Calculated properties

When one Ar atom in amorphous SnO2 (at one cell's bottleneck, in a ring of 5 Sn and 5 O atoms, centred 1.1 Å from the nearest atom of the undisturbed glass, closest contact Ar to O 2.54 Å, at the transition state) is calculated with r²SCAN+rVV10 (remark: a learned potential made the glass; bonds of the glass change; a lower path may be missing), the net charge on the Ar atom by Bader partitioning is -0.03 e, the maximum atomic displacement of the glass is 1.92 angstrom and the deformation energy of the glass is 3.59 eV. We ran r²SCAN+rVV10 on one Ar atom in amorphous Na2Si2O5 (at one cell's lowest site, centred 2.35 Å from the nearest atom of the undisturbed glass, closest contact Ar to Na 2.73 Å, at rest) (remark: a learned potential made the glass) and found that its net charge on the Ar atom by Bader partitioning is -0.02 e, its maximum atomic displacement of the glass is 0.59 angstrom and its deformation energy of the glass is 0.22 eV.